Simulation summary

With PBEsol on HSE06 geometries, we obtain for Rh incorporated on the Zn sublattice in wurtzite zinc oxide (P6_3mc) (charge +1, spin 1, about C3v symmetry, nucleus: O with 4 Zn at 1.96 to 1.98 Å, 4.97 Å from the atom with the most spin, mean of 6 alike) an a_iso(¹⁷O) of -2.56 MHz, an anisotropic ¹⁷O hyperfine coupling constant b (A∥ = a + 2b) of -0.67 MHz, a ¹⁷O NQCC of -0.24 MHz and a net spin within the atom's Voronoi cell of 0.008 electrons.